First-principles data

Formula, Space group, Functional, Heat of formation [eV/atom]
YNi2B2C (yttrium nickel borocarbide), I4/mmm, LDA, -0.58